Simulation summary

otherwise hydrogen-terminated Si(110) surface, band of the Si-H stretch of SiH bonded to Ge and two Si (one mode per cell) at the reacting site after the step SiH2Cl2(g) → SiHCl2* + H* (at two bonded surface atoms (bare Ge and bare Ge)), 1.3 nm² cell by rev-vdW-DF2 (remark: the product may have lower forms) → ω_harm 2084 cm-1
amorphous SiO2 with 4.1 OH/nm², band of the symmetric C-H stretch of CH2 bonded to two C (mixed with the symmetric C-H stretch of CH3 bonded to O; one mode per cell) at the reacting site after the step O-H* + Si(nPr)(OMe)3 → O-Si(nPr)(OMe)2* + MeOH, 1.5 nm² cell by r2SCAN+rVV10 (remark: such values missed their lab check in r2SCAN+rVV10; one small patch, and a learned potential made the glass; the product may have lower forms) → ω_harm 3010 cm-1, fundamental frequency in the Morse oscillator model 2880 cm-1, harmonic frequency with H replaced by D 2190 cm-1